Relaxed structures from a DFT study of interstitial O near the interface of SiO2 on Si0.75Ge0.25(110) strained to Si

They can include metastable forms and reference structures, such as a clean host or a free molecule. Learned potentials proposed many of the starting structures, and made any amorphous part.

A periodic cell (Ge24H6O74Si128, charge -2), relaxed in r2SCAN:
232
Lattice="10.8886 0 0 0 11.5491 0 -0.1192 0.8476 31.2664" pbc="T T T"
Si 1.487 4.103 0.543
Si 1.466 0.319 0.628
Si 7.909 2.153 0.636
Si 7.949 6.062 0.634
Si 2.842 6.038 0.696
Si 1.438 7.899 0.678
Si 2.704 9.879 0.715
Si 2.875 2.2 0.764
Si 6.655 4.125 0.839
Si 8.054 9.925 0.826
Si 6.609 0.205 0.852
Si 6.698 8.023 0.855
Si 9.469 2.192 2.447
Si -0.007 4.106 2.44
Si 10.869 0.297 2.506
Si 9.473 6.013 2.465
Ge -0.011 7.942 2.585
Si 9.517 9.918 2.63
Si 4.007 6.042 2.723
Si 3.967 9.899 2.695
Si 5.325 0.244 2.782
Si 4.017 2.174 2.776
Ge 5.376 4.112 2.813
Ge 5.373 7.988 2.799
Si 1.213 0.265 4.533
Si 8.148 2.182 4.463
Si 1.259 4.158 4.482
Si 8.179 6.038 4.503
Si 6.766 0.288 4.615
Ge 2.586 2.193 4.637
Si 2.644 6.038 4.615
Si 1.273 7.929 4.619
Ge 2.618 9.892 4.637
Ge 8.159 9.896 4.61
Si 6.843 4.119 4.659
Si 6.801 7.935 4.677
Si 10.835 0.241 6.507
Ge 9.457 2.176 6.487
Ge 10.859 4.158 6.498
Si 4.071 6.042 6.498
Si 9.475 6.086 6.462
Si 5.444 0.255 6.567
Ge 4.066 2.216 6.58
Si 5.463 4.148 6.556
Si 5.416 7.97 6.574
Si 10.846 7.971 6.553
Si 4.069 9.902 6.563
Si 9.5 9.888 6.582
Ge 8.11 6.07 8.424
Ge 1.335 0.282 8.465
Si 6.783 0.275 8.496
Si 2.696 2.232 8.525
Si 8.118 2.2 8.482
Si 1.323 4.113 8.47
Si 6.766 4.111 8.484
Ge 2.706 6.057 8.47
Si 1.33 8.014 8.473
Si 6.74 8.026 8.52
Si 2.731 9.889 8.501
Si 8.14 9.908 8.501
Si -0.025 0.292 10.437
Si 4.011 2.218 10.447
Si 9.496 2.202 10.39
Si -0.013 4.099 10.403
Si 4.076 6.111 10.433
Ge 9.555 6.088 10.398
Si 0.027 8.043 10.44
Si 9.525 9.923 10.398
Ge 5.408 0.284 10.458
Ge 5.41 4.14 10.451
Si 5.424 8.007 10.475
Si 4.033 9.883 10.456
Si 8.146 2.213 12.324
Si 1.318 4.137 12.344
Si 2.68 2.22 12.373
Si 6.799 4.121 12.393
Ge 2.682 6.094 12.358
Ge 8.139 6.086 12.381
Si 1.306 8.049 12.409
Si 6.744 8.021 12.419
Si 2.719 9.918 12.415
Ge 8.168 9.925 12.366
Si 1.358 11.832 12.351
Si 6.781 11.867 12.42
Si 4.071 2.223 14.272
Ge 9.537 2.254 14.263
Si 5.461 4.106 14.313
Si 0.013 4.199 14.29
Ge 4.139 6.094 14.308
Si 9.538 6.103 14.294
Ge 0.03 11.813 14.347
Si -0.026 8.017 14.356
Si 5.444 8.075 14.389
Si 9.488 9.914 14.351
Si 4.042 9.961 14.394
Si 5.417 11.875 14.353
Si 1.466 4.144 16.13
Si 2.766 2.216 16.201
Ge 8.111 6.109 16.207
Si 8.032 9.995 16.188
Ge 8.232 2.236 16.298
Si 6.773 4.137 16.251
Si 2.781 6.053 16.251
Si 1.373 11.881 16.331
Si 6.717 11.909 16.318
Ge 1.344 7.968 16.358
Si 6.715 8.072 16.388
Si 2.717 9.944 16.375
Si 9.553 5.85 18.046
Si 0.245 4.18 18.072
Si 9.221 10.318 18.131
Si 4.04 2.282 18.158
Si 9.72 2.365 18.199
Si 5.466 4.14 18.204
Si 4.078 6.031 18.201
Si 5.316 8.005 18.349
Si 0.01 11.897 18.256
Si 5.339 11.902 18.267
Si 0.017 7.684 18.353
Si 3.991 10.005 18.372
O 9.898 8.946 18.627
H 3.116 2.303 19.334
O 8.198 10.655 19.348
O 8.686 2.735 19.444
O 8.633 5.466 19.379
O 1.064 4.403 19.515
O 6.403 4.07 19.576
O 3.178 5.986 19.588
O 0.819 11.507 19.647
O 6.136 7.748 19.788
O 3.133 10.264 19.781
O 6.029 11.951 19.784
Si 7.973 4.102 19.949
Si 2.022 5.295 20.468
Si 7.202 11.106 20.499
Si 0.468 7.776 20.631
Si 1.773 10.61 20.597
O 1.137 9.198 21.059
H 9.995 7.803 21.199
O 1.238 6.477 21.254
Si 6.155 8.262 21.309
O 6.671 9.797 21.305
O 8.193 4.128 21.535
O 2.637 4.343 21.605
O 7.95 12.056 21.567
O 4.683 8.239 22.013
O 1.956 11.456 21.964
O 7.055 7.281 22.265
O 3.22 2.021 22.674
O 5.035 3.961 22.655
Si 3.448 3.618 22.76
Si 8.736 4.6 22.958
O 9.215 6.155 23.021
Si 7.714 0.852 23.118
Si 2.121 0.951 23.181
O 6.628 2.013 23.293
O 9.982 3.7 23.425
Si 8.144 7.288 23.477
O 0.772 1.728 23.643
Si 4.495 8.329 23.617
Si 6.128 3.462 23.748
O 8.486 8.871 23.697
O 9.113 1.229 23.803
O 7.425 4.409 23.911
O 7.073 11.137 23.852
O 3.26 9.276 24.005
Si 10.258 2.294 24.183
O 4.138 6.857 24.225
O 2.959 4.049 24.256
O 5.874 8.893 24.268
Si 7.28 9.68 24.46
O 2.66 11.739 24.507
H 0.399 9.113 24.765
O 0.792 9.987 24.804
O 7.827 6.859 25.034
Si 2.381 10.22 24.985
O 5.358 3.398 25.178
Si 3.854 3.835 25.599
Si 3.576 6.731 25.747
O 10.153 2.566 25.785
O 1.978 7.045 25.811
O 7.612 9.878 26.03
O 10.271 7.178 26.121
O 9.077 4.896 26.335
Si 8.795 6.488 26.283
O 3.88 5.267 26.357
O 3.214 2.684 26.513
O 2.83 9.999 26.53
H 6.719 12.234 26.491
O 4.365 7.856 26.583
Si 0.793 7.048 26.916
Si 9.465 3.452 26.957
Si 6.772 10.872 27.019
O 5.287 10.293 27.161
Si 4.06 9.278 27.296
O 8.125 2.802 27.606
O 8.108 7.043 27.629
O 1.345 1.297 27.79
O 0.907 5.725 27.806
Si 2.625 2.264 27.949
O 0.988 8.28 27.922
O 10.465 3.599 28.222
O 7.448 10.861 28.484
O 9.838 12.017 28.551
O 2.164 3.615 28.719
O 9.66 9.419 28.719
O 3.728 1.466 28.823
Si 0.798 4.474 28.811
O 7.346 4.946 28.885
O 3.849 8.895 28.852
O 5.91 2.821 29.043
Si 7.431 3.348 28.976
Si 7.396 6.544 28.99
Si 0.513 12.117 28.968
O 5.889 7.141 29.069
Si 0.333 9.174 29.083
O 1.088 10.607 29.121
Si 8.913 10.803 29.12
Si 4.785 2.051 29.907
Si 4.749 7.987 29.862
O 8.28 2.913 30.294
O 0.561 4.923 30.339
O 8.29 6.967 30.281
O 0.641 1.329 30.387
O 0.452 8.511 30.542
O 3.753 6.986 30.651
O 8.856 10.899 30.72
O 5.507 0.895 30.769
H 3.515 10.738 30.828
O 3.971 3.039 30.889
O 5.51 8.997 30.857
H 5.574 5.023 30.976

A periodic cell (Ge24H6O74Si128, charge +1, net moment 1 μB), relaxed in r2SCAN:
232
Lattice="10.8886 0 0 0 11.5491 0 -0.1192 0.8476 31.2664" pbc="T T T"
Si 1.513 4.104 0.526
Si 1.497 0.33 0.6
Si 7.939 2.163 0.612
Si 7.975 6.08 0.611
Si 1.467 7.908 0.646
Si 2.87 6.045 0.658
Si 2.731 9.887 0.69
Si 6.637 0.218 0.837
Si 2.908 2.208 0.751
Si 6.687 4.139 0.818
Si 6.721 8.041 0.831
Si 8.085 9.939 0.791
Si 9.498 2.203 2.439
Si 0.027 4.117 2.441
Si 9.499 6.024 2.448
Si 0.012 0.301 2.491
Ge 0.021 7.947 2.565
Si 9.545 9.926 2.61
Si 4.033 6.049 2.697
Si 3.99 9.907 2.68
Si 5.352 0.245 2.769
Si 4.046 2.183 2.772
Ge 5.411 4.118 2.795
Ge 5.402 7.991 2.783
Si 8.165 2.185 4.448
Si 1.239 0.268 4.528
Si 1.285 4.157 4.476
Si 8.205 6.034 4.475
Si 6.784 0.286 4.605
Ge 2.618 2.19 4.633
Si 6.856 4.126 4.65
Si 2.674 6.038 4.59
Si 1.299 7.94 4.602
Ge 2.65 9.892 4.625
Ge 8.189 9.895 4.589
Si 6.824 7.943 4.663
Si 9.495 6.08 6.449
Si 10.853 0.228 6.497
Ge 9.463 2.163 6.468
Ge -0.017 4.134 6.484
Si 5.471 4.13 6.548
Si 4.076 6.034 6.499
Si -0.022 7.964 6.545
Si 5.46 0.243 6.551
Ge 4.073 2.199 6.579
Si 5.435 7.956 6.564
Si 4.078 9.891 6.556
Si 9.508 9.88 6.571
Ge 8.126 6.04 8.407
Ge 1.335 0.256 8.464
Si 6.786 0.253 8.485
Si 2.701 2.2 8.52
Si 8.129 2.17 8.463
Si 1.329 4.096 8.476
Si 6.771 4.09 8.488
Ge 2.717 6.03 8.471
Si 1.331 7.984 8.48
Si 6.743 7.992 8.52
Si 2.736 9.856 8.495
Si 8.146 9.876 8.492
Si 9.484 2.172 10.395
Si -0.012 4.064 10.411
Ge 9.537 6.046 10.385
Si 4.069 6.067 10.434
Si 0.017 7.994 10.44
Si 9.502 9.88 10.415
Si -0.04 11.792 10.435
Ge 5.405 11.789 10.444
Si 4.005 2.184 10.455
Ge 5.417 4.098 10.46
Si 5.426 7.962 10.476
Si 4.024 9.847 10.467
Si 8.131 2.17 12.328
Si 2.668 2.155 12.377
Si 1.316 4.082 12.359
Si 6.772 4.075 12.424
Ge 2.683 6.037 12.368
Ge 8.129 6.028 12.363
Si 1.3 7.992 12.425
Si 6.731 7.969 12.438
Si 2.704 9.87 12.423
Ge 8.152 9.87 12.389
Si 1.331 11.78 12.356
Si 6.768 11.819 12.406
Si 4.03 2.146 14.285
Ge 9.511 2.199 14.266
Si 5.404 4.026 14.342
Si 0.001 4.128 14.305
Si 9.512 6.031 14.287
Ge 0.001 11.75 14.346
Si 5.418 11.806 14.333
Ge 4.09 6.036 14.364
Si -0.034 7.943 14.378
Si 5.432 8 14.413
Si 9.481 9.837 14.373
Si 4.041 9.895 14.387
Ge 8.014 5.969 16.119
Si 2.725 2.151 16.22
Si 1.398 4.09 16.205
Ge 8.218 2.167 16.302
Si 6.681 4.017 16.301
Si 2.725 5.997 16.31
Si 8.101 9.88 16.27
Si 1.355 11.817 16.314
Si 6.769 11.8 16.26
Ge 1.304 7.956 16.398
Si 6.716 7.983 16.402
Si 2.72 9.894 16.365
Si 9.265 5.699 18.07
Si 4.017 2.09 18.17
Si 9.677 2.296 18.24
Si 0.149 4.195 18.16
Si 4.058 5.937 18.249
Si 9.437 10.142 18.161
Si 5.44 11.767 18.197
Si 5.37 3.969 18.301
Si 0.042 11.874 18.274
Si 5.309 7.9 18.371
Si 10.816 8.286 18.372
Si 4.022 9.931 18.361
O 9.608 7.181 18.588
O 8.198 5.146 19.157
H 3.087 2.052 19.339
O 8.589 2.505 19.465
O 8.523 10.214 19.534
O 1.023 4.401 19.553
O 3.109 6.014 19.588
O 0.895 11.541 19.643
O 6.374 11.755 19.551
O 6.21 3.687 19.712
O 3.175 10.267 19.745
O 6.103 7.671 19.808
Si 7.8 3.826 19.984
Si 1.918 5.397 20.48
Si 7.406 10.91 20.465
Si 0.417 8.082 20.65
Si 1.878 10.703 20.629
O 1.037 6.627 21.041
H 9.954 8.133 21.236
O 1.26 9.334 21.228
Si 6.114 8.211 21.33
O 6.67 9.73 21.291
O 8.258 4.063 21.489
O 8.044 11.947 21.521
O 2.521 4.579 21.72
O 2.116 11.615 21.919
O 4.632 8.254 21.999
O 6.984 7.23 22.297
O 4.996 4.087 22.63
O 3.181 2.203 22.684
Si 3.401 3.794 22.798
Si 8.745 4.601 22.921
O 9.188 6.168 22.945
Si 7.702 0.872 23.028
O 6.597 2.045 23.055
Si 2.161 1.061 23.188
O 10.011 3.751 23.425
Si 8.122 7.286 23.464
O 0.75 1.726 23.626
Si 6.108 3.463 23.647
Si 4.461 8.371 23.61
O 8.44 8.88 23.648
O 9.06 1.318 23.752
O 7.42 4.392 23.845
O 7.054 11.187 23.809
O 3.227 9.321 23.991
Si 10.247 2.322 24.159
O 4.141 6.897 24.224
O 5.844 8.949 24.237
O 2.967 4.17 24.322
Si 7.256 9.724 24.414
O 2.723 11.822 24.489
H 0.38 9.268 24.798
O 0.801 10.13 24.812
O 7.866 6.857 25.025
Si 2.4 10.308 24.976
O 5.368 3.331 25.09
Si 3.924 3.869 25.605
O 10.155 2.561 25.769
Si 3.641 6.743 25.763
O 2.036 6.993 25.858
O 7.605 9.917 25.982
O 10.316 7.182 26.12
O 9.104 4.904 26.332
Si 8.839 6.496 26.27
O 4.048 5.296 26.369
H 6.743 0.731 26.477
O 3.269 2.739 26.539
O 2.855 10.055 26.517
O 4.401 7.904 26.578
Si 9.486 3.455 26.939
Si 0.83 7.051 26.927
Si 6.79 10.912 26.988
O 5.305 10.345 27.175
Si 4.081 9.326 27.279
O 8.144 2.818 27.602
O 8.15 7.054 27.619
O 1.384 1.324 27.785
O 0.899 5.763 27.877
O 1.031 8.312 27.906
Si 2.656 2.3 27.953
O 10.488 3.591 28.209
O 7.481 10.886 28.454
O 9.871 12.042 28.537
O 9.691 9.438 28.708
O 3.745 1.493 28.844
O 2.179 3.634 28.751
Si 0.799 4.474 28.82
O 3.871 8.927 28.842
O 7.383 4.967 28.918
Si 0.544 12.139 28.949
Si 7.466 3.367 28.966
Si 7.435 6.567 28.973
O 5.947 2.843 29.062
O 5.931 7.169 29.071
Si 0.365 9.197 29.059
O 1.118 10.632 29.136
Si 8.942 10.825 29.085
Si 4.774 8.013 29.831
Si 4.817 2.068 29.904
O 8.319 2.923 30.291
O 8.325 6.995 30.277
O 0.659 1.347 30.383
O 0.543 4.887 30.368
O 0.475 8.527 30.529
O 3.787 7.002 30.635
O 8.88 10.922 30.697
O 5.529 0.904 30.773
H 3.566 10.751 30.825
O 4.025 3.056 30.916
O 5.519 9.014 30.861
H 5.585 5.035 30.976

A periodic cell (Ge24H6O74Si128, charge -1, net moment 1 μB), relaxed in r2SCAN:
232
Lattice="10.8886 0 0 0 11.5491 0 -0.1192 0.8476 31.2664" pbc="T T T"
Si 1.498 4.107 0.538
Si 1.474 0.324 0.624
Si 7.917 2.157 0.632
Si 7.955 6.07 0.632
Si 2.85 6.044 0.691
Si 1.445 7.903 0.675
Si 2.71 9.884 0.712
Si 2.884 2.205 0.76
Si 6.665 4.13 0.837
Si 8.062 9.932 0.821
Si 6.617 0.21 0.852
Si 6.704 8.031 0.85
Si 0.004 4.115 2.445
Si 10.878 0.303 2.508
Si 9.478 2.2 2.45
Si 9.481 6.02 2.464
Ge -0.002 7.949 2.586
Si 9.525 9.924 2.63
Si 4.014 6.048 2.719
Si 3.974 9.905 2.696
Si 5.331 0.25 2.782
Si 4.024 2.181 2.778
Ge 5.385 4.119 2.811
Ge 5.381 7.994 2.797
Si 1.223 0.27 4.539
Si 8.148 2.192 4.464
Si 1.268 4.16 4.483
Si 8.184 6.043 4.496
Si 6.77 0.293 4.617
Ge 2.595 2.199 4.639
Si 2.65 6.044 4.61
Si 1.282 7.939 4.619
Ge 2.628 9.899 4.638
Ge 8.166 9.904 4.607
Si 6.844 4.128 4.657
Si 6.808 7.944 4.674
Si 10.838 0.248 6.508
Ge 9.456 2.177 6.482
Ge 10.858 4.158 6.494
Si 4.072 6.048 6.501
Si 9.481 6.092 6.462
Si 5.447 0.262 6.566
Ge 4.068 2.218 6.582
Si 5.463 4.152 6.555
Si 5.42 7.976 6.572
Si 10.849 7.98 6.555
Si 4.072 9.907 6.564
Si 9.502 9.894 6.58
Ge 8.111 6.074 8.422
Ge 1.338 0.283 8.465
Si 6.782 0.278 8.496
Si 2.695 2.235 8.523
Si 8.117 2.202 8.474
Si 1.325 4.119 8.471
Si 6.766 4.114 8.487
Ge 2.707 6.061 8.471
Si 1.331 8.014 8.477
Si 6.739 8.025 8.52
Si 2.731 9.89 8.502
Si 8.138 9.91 8.496
Si -0.031 0.291 10.435
Si 4.01 2.221 10.448
Si 9.491 2.204 10.39
Si -0.018 4.104 10.402
Si 4.072 6.109 10.43
Ge 9.547 6.088 10.394
Si 0.021 8.042 10.439
Si 9.518 9.922 10.397
Ge 5.404 0.285 10.459
Ge 5.41 4.143 10.452
Si 5.422 8.007 10.475
Si 4.032 9.883 10.463
Si 8.138 2.213 12.322
Si 1.312 4.134 12.342
Si 2.674 2.22 12.372
Si 6.793 4.12 12.396
Ge 2.676 6.092 12.355
Ge 8.134 6.084 12.377
Si 1.303 8.049 12.415
Si 6.742 8.02 12.422
Si 2.714 9.921 12.42
Ge 8.164 9.924 12.363
Si 1.351 11.832 12.352
Si 6.776 11.863 12.42
Si 4.063 2.217 14.266
Ge 9.526 2.249 14.258
Si 5.451 4.101 14.317
Si 0.002 4.193 14.288
Ge 4.127 6.089 14.313
Si 9.528 6.099 14.297
Si 9.481 9.909 14.349
Ge 0.019 11.812 14.342
Si -0.034 8.013 14.364
Si 5.438 8.065 14.391
Si 4.041 9.953 14.395
Si 5.412 11.873 14.351
Si 1.457 4.136 16.131
Si 2.758 2.208 16.194
Ge 8.103 6.101 16.207
Si 8.019 9.994 16.179
Ge 8.226 2.232 16.294
Si 6.763 4.131 16.258
Si 2.769 6.048 16.253
Si 1.366 11.872 16.325
Si 6.708 11.91 16.318
Ge 1.33 7.962 16.365
Si 6.708 8.064 16.388
Si 2.709 9.934 16.374
Si 9.547 5.826 18.044
Si 0.237 4.156 18.076
Si 9.205 10.303 18.127
Si 4.028 2.273 18.156
Si 9.71 2.34 18.205
Si 5.455 4.13 18.215
Si 4.071 6.023 18.203
Si 0.004 11.87 18.254
Si 5.33 11.898 18.272
Si -0.01 7.675 18.357
Si 5.311 7.994 18.356
Si 3.99 9.996 18.372
O 9.82 8.9 18.615
H 3.089 2.292 19.32
O 8.186 10.686 19.329
O 8.669 2.717 19.438
O 8.615 5.447 19.366
O 1.062 4.383 19.51
O 6.391 4.052 19.582
O 3.15 5.99 19.573
O 0.821 11.49 19.638
O 6.133 7.74 19.789
O 3.128 10.249 19.774
O 6.014 11.95 19.788
Si 7.963 4.086 19.954
Si 2.01 5.286 20.466
Si 7.197 11.112 20.5
Si 0.454 7.775 20.636
Si 1.774 10.602 20.6
O 1.135 9.19 21.058
O 1.215 6.465 21.243
H 9.979 7.808 21.198
Si 6.157 8.259 21.312
O 6.68 9.791 21.292
O 8.204 4.118 21.533
O 2.639 4.345 21.601
O 7.948 12.06 21.564
O 4.685 8.243 22.012
O 1.96 11.454 21.959
O 7.058 7.279 22.263
O 3.218 2.022 22.664
O 5.034 3.962 22.653
Si 3.448 3.618 22.759
Si 8.74 4.598 22.958
O 9.217 6.153 23.016
Si 7.714 0.854 23.119
Si 2.123 0.95 23.178
O 6.626 2.013 23.288
O 9.986 3.7 23.427
Si 8.147 7.286 23.478
O 0.771 1.723 23.637
Si 4.497 8.33 23.618
Si 6.128 3.461 23.747
O 8.488 8.869 23.696
O 9.112 1.232 23.803
O 7.075 11.134 23.846
O 7.426 4.409 23.906
O 3.262 9.276 24.004
Si 10.261 2.292 24.182
O 4.141 6.858 24.225
O 2.958 4.046 24.256
O 5.878 8.892 24.267
Si 7.284 9.681 24.46
O 2.665 11.74 24.502
H 0.397 9.118 24.782
O 0.794 9.991 24.804
O 7.834 6.858 25.035
Si 2.383 10.221 24.984
O 5.36 3.398 25.177
Si 3.857 3.837 25.598
Si 3.582 6.734 25.748
O 10.161 2.563 25.785
O 1.985 7.049 25.817
O 7.615 9.881 26.029
O 10.279 7.18 26.125
O 9.085 4.897 26.336
Si 8.804 6.488 26.283
O 3.884 5.268 26.356
O 3.218 2.689 26.519
O 2.834 10 26.53
H 6.721 12.239 26.489
O 4.373 7.857 26.585
Si 0.8 7.051 26.92
Si 9.474 3.452 26.955
Si 6.775 10.877 27.017
O 5.292 10.296 27.168
Si 4.065 9.281 27.294
O 8.134 2.804 27.608
O 8.119 7.043 27.631
O 1.353 1.301 27.798
O 0.915 5.731 27.816
O 0.993 8.284 27.93
Si 2.631 2.27 27.954
O 10.472 3.6 28.223
O 7.452 10.869 28.484
O 9.843 12.023 28.552
O 2.169 3.616 28.732
O 9.662 9.423 28.724
O 3.735 1.473 28.832
Si 0.802 4.476 28.812
O 7.358 4.949 28.9
O 3.854 8.897 28.852
Si 7.444 3.35 28.976
Si 7.409 6.548 28.991
Si 0.517 12.12 28.971
O 5.924 2.824 29.053
O 5.903 7.146 29.078
Si 0.334 9.178 29.085
O 1.09 10.611 29.134
Si 8.917 10.809 29.116
Si 4.795 2.055 29.909
Si 4.757 7.993 29.859
O 8.294 2.914 30.297
O 0.56 4.921 30.346
O 8.303 6.971 30.285
O 0.639 1.332 30.394
O 0.45 8.518 30.55
O 3.767 6.99 30.656
O 8.863 10.908 30.719
O 5.512 0.897 30.776
H 3.529 10.744 30.833
O 3.988 3.044 30.9
O 5.513 9.005 30.861
H 5.577 5.027 30.98

A periodic cell (Ge24H6O74Si128), relaxed in r2SCAN:
232
Lattice="10.8886 0 0 0 11.5491 0 -0.1192 0.8476 31.2664" pbc="T T T"
Si 1.509 4.111 0.541
Si 1.491 0.336 0.616
Si 7.933 2.171 0.626
Si 7.969 6.086 0.623
Si 2.863 6.054 0.671
Si 1.462 7.914 0.66
Si 2.725 9.895 0.704
Si 6.635 0.222 0.846
Si 2.9 2.215 0.765
Si 6.682 4.144 0.83
Si 6.718 8.044 0.842
Si 8.079 9.944 0.804
Si 0.004 0.31 2.503
Si 9.493 2.208 2.451
Si 0.02 4.126 2.453
Si 9.495 6.029 2.458
Ge 0.014 7.956 2.576
Si 9.541 9.93 2.62
Si 4.028 6.053 2.707
Si 3.989 9.911 2.691
Si 5.348 0.254 2.776
Si 4.043 2.187 2.782
Ge 5.402 4.128 2.805
Ge 5.395 8 2.79
Si 1.235 0.272 4.54
Si 8.158 2.195 4.462
Si 1.282 4.16 4.489
Si 8.197 6.044 4.486
Si 6.782 0.291 4.614
Ge 2.611 2.2 4.64
Si 2.666 6.047 4.6
Si 1.297 7.944 4.613
Ge 2.642 9.903 4.632
Ge 8.18 9.905 4.599
Si 6.852 4.13 4.657
Si 6.821 7.946 4.669
Si 10.845 0.241 6.506
Ge 9.46 2.166 6.479
Ge -0.025 4.146 6.494
Si 4.074 6.038 6.505
Si 9.492 6.083 6.459
Si 5.453 0.254 6.557
Ge 4.071 2.203 6.586
Si 5.465 4.14 6.555
Si 5.428 7.967 6.567
Si 10.858 7.975 6.552
Si 4.076 9.895 6.56
Si 9.506 9.885 6.578
Ge 8.116 6.053 8.414
Ge 1.335 0.258 8.469
Si 6.784 0.256 8.49
Si 2.694 2.211 8.525
Si 8.119 2.182 8.469
Si 1.327 4.098 8.482
Si 6.767 4.093 8.495
Ge 2.71 6.041 8.476
Si 1.33 7.987 8.482
Si 6.74 7.996 8.523
Si 2.73 9.866 8.498
Si 8.138 9.887 8.495
Si 9.481 2.176 10.398
Si -0.019 4.075 10.414
Ge 9.535 6.049 10.386
Si 4.067 6.071 10.436
Si 0.01 8.005 10.44
Si 9.5 9.884 10.415
Ge 5.397 11.801 10.446
Si 10.841 11.803 10.435
Si 4.003 2.188 10.457
Ge 5.408 4.111 10.463
Si 5.418 7.973 10.478
Si 4.024 9.849 10.468
Si 8.124 2.179 12.328
Si 2.66 2.165 12.376
Si 1.312 4.086 12.36
Si 6.77 4.078 12.423
Ge 2.675 6.048 12.368
Ge 8.123 6.038 12.365
Si 1.296 7.997 12.423
Si 6.729 7.972 12.437
Si 2.697 9.88 12.42
Ge 8.146 9.879 12.387
Si 1.329 11.784 12.354
Si 6.766 11.822 12.405
Si 4.027 2.151 14.283
Ge 9.509 2.203 14.264
Si 5.399 4.035 14.339
Si -0.005 4.137 14.305
Si 9.508 6.035 14.287
Ge -0.005 11.759 14.342
Si 5.412 11.816 14.33
Ge 4.087 6.041 14.361
Si -0.041 7.952 14.377
Si 5.425 8.01 14.41
Si 9.477 9.842 14.371
Si 4.037 9.901 14.384
Ge 8.01 5.977 16.123
Si 2.72 2.158 16.217
Si 1.395 4.095 16.203
Ge 8.212 2.174 16.298
Si 6.678 4.022 16.298
Si 2.721 6.004 16.308
Si 8.095 9.888 16.267
Si 1.35 11.821 16.312
Si 6.764 11.805 16.259
Ge 1.301 7.96 16.394
Si 6.711 7.988 16.4
Si 2.715 9.901 16.363
Si 9.262 5.705 18.07
Si 4.013 2.098 18.166
Si 9.672 2.302 18.235
Si 0.144 4.2 18.155
Si 4.054 5.941 18.245
Si 9.432 10.149 18.157
Si 5.435 11.774 18.194
Si 5.368 3.977 18.294
Si 0.036 11.881 18.27
Si 5.303 7.907 18.366
Si 10.813 8.294 18.365
Si 4.017 9.938 18.357
O 9.61 7.185 18.595
O 8.206 5.157 19.173
H 3.088 2.063 19.34
O 8.588 2.51 19.468
O 8.521 10.225 19.536
O 1.014 4.405 19.556
O 3.11 6.011 19.593
O 0.887 11.549 19.645
O 6.362 11.758 19.556
O 6.208 3.696 19.709
O 3.171 10.275 19.747
O 6.096 7.676 19.81
Si 7.797 3.831 19.981
Si 1.911 5.402 20.476
Si 7.4 10.915 20.463
Si 0.414 8.09 20.641
Si 1.871 10.709 20.625
O 1.036 6.636 21.039
H 9.953 8.138 21.235
O 1.255 9.341 21.229
Si 6.109 8.217 21.328
O 6.67 9.733 21.296
O 8.241 4.056 21.496
O 8.034 11.952 21.525
O 2.507 4.585 21.725
O 2.106 11.62 21.921
O 4.629 8.261 22.004
O 6.975 7.235 22.301
O 4.984 4.089 22.634
O 3.167 2.208 22.692
Si 3.388 3.8 22.8
Si 8.732 4.6 22.922
O 9.178 6.167 22.947
Si 7.69 0.874 23.03
O 6.582 2.044 23.065
Si 2.148 1.063 23.189
O 9.999 3.753 23.431
Si 8.115 7.287 23.465
O 0.736 1.726 23.632
Si 4.457 8.375 23.613
Si 6.096 3.465 23.65
O 8.435 8.881 23.651
O 9.045 1.323 23.759
O 7.047 11.188 23.814
O 7.408 4.394 23.85
O 3.226 9.327 23.996
Si 10.235 2.326 24.166
O 4.132 6.902 24.228
O 5.84 8.949 24.245
O 2.956 4.177 24.325
Si 7.252 9.725 24.417
O 2.709 11.825 24.491
H 0.381 9.258 24.817
O 0.797 10.123 24.82
O 7.861 6.859 25.028
Si 2.395 10.31 24.981
O 5.355 3.336 25.094
Si 3.911 3.873 25.609
O 10.145 2.566 25.775
Si 3.632 6.749 25.767
O 2.027 7 25.862
O 7.606 9.919 25.984
O 10.309 7.187 26.126
O 9.098 4.908 26.337
Si 8.831 6.501 26.278
O 4.037 5.301 26.372
H 6.745 0.732 26.478
O 3.256 2.743 26.541
O 2.854 10.061 26.522
O 4.395 7.909 26.58
Si 9.478 3.46 26.949
Si 0.823 7.057 26.936
Si 6.791 10.914 26.992
O 5.305 10.348 27.172
Si 4.079 9.331 27.286
O 8.138 2.822 27.61
O 8.141 7.061 27.624
O 1.377 1.331 27.794
O 0.892 5.767 27.88
O 1.025 8.318 27.912
Si 2.65 2.306 27.961
O 10.483 3.598 28.215
O 7.48 10.888 28.456
O 9.866 12.047 28.547
O 9.689 9.444 28.71
O 3.743 1.5 28.845
O 2.175 3.643 28.751
Si 0.794 4.481 28.831
O 3.87 8.933 28.846
O 7.376 4.972 28.911
Si 7.458 3.373 28.977
Si 7.427 6.571 28.982
Si 0.539 12.145 28.961
O 5.937 2.85 29.065
O 5.922 7.174 29.073
Si 0.362 9.203 29.069
O 1.115 10.638 29.134
Si 8.938 10.828 29.096
Si 4.77 8.019 29.843
Si 4.811 2.075 29.913
O 8.311 2.931 30.298
O 8.319 6.995 30.282
O 0.657 1.353 30.392
O 0.54 4.896 30.374
O 0.471 8.537 30.536
O 3.779 7.01 30.64
O 8.874 10.92 30.704
O 5.528 0.912 30.777
H 3.553 10.755 30.833
O 4.011 3.061 30.918
O 5.52 9.021 30.864
H 5.586 5.043 30.982
